Simulation summary

## hydroxylated monoclinic HfO2(-111), with 2.3 terminal OH and 2.3 bridging OH per nm², C atom (bonded to 3 H and F) of intact adsorbed CH3F, coverage 0.76 per nm²
r²SCAN ΔSCF on r²SCAN+rVV10 geometries results
remark: not checked against measurements
initial-state part of the C 1s shift (relative to C bonded to 3 H and F in gaseous CH3F): 0.45 eV